## monoclinic dicopper tin trisulfide, (001) biaxial strain, ε = -2%
PW91 results
energy relative to the unstrained cell: 6.559 meV/atom
mean in-plane stress, positive in tension: -2.540 GPa

## cubic lanthanum aluminium oxide, (111) biaxial strain, ε = +1%
PBEsol results
energy relative to the unstrained cell: 3.128 meV/atom
mean in-plane stress, positive in tension: 4.530 GPa

## tetragonal RuCoNi2Si8 (P4mm), (100) biaxial strain, ε = -1.5%
PET-OMat-S (machine-learned potential) results
energy relative to the unstrained cell: 4.018 meV/atom
mean in-plane stress, positive in tension: -3.237 GPa

## LuZn3PAs2 (P-6m2), -1% uniaxial strain along [0001]
LDA results
energy relative to the unstrained cell: 1.423 meV/atom
uniaxial stress, positive in tension: -1.852 GPa

## KMgScN2 (P-4m2), +1.6% uniaxial strain along [001]
PBE+rVV10L results
energy relative to the unstrained cell: 0.897 meV/atom
uniaxial stress, positive in tension: 1.032 GPa

## CuPt-ordered In0.5Al0.5P (R3m), -4.5% equibiaxial strain in (0001), other strain components zero
LDA results
energy relative to the unstrained cell: 58.75 meV/atom
mean in-plane stress, positive in tension: -10.14 GPa

## trigonal SnPtS4 (P-3m1), (0001) biaxial strain, ε = -1%
PBE+D3(BJ) results
energy relative to the unstrained cell: 2.327 meV/atom
mean in-plane stress, positive in tension: -1.841 GPa

## monoclinic V6O13 (hexavanadium tridecaoxide) (C2/m), (001) biaxial strain, ε = -0.5%
CHGNet 0.3.0 (machine-learned potential) results
energy relative to the unstrained cell: 0.516 meV/atom
mean in-plane stress, positive in tension: -1.331 GPa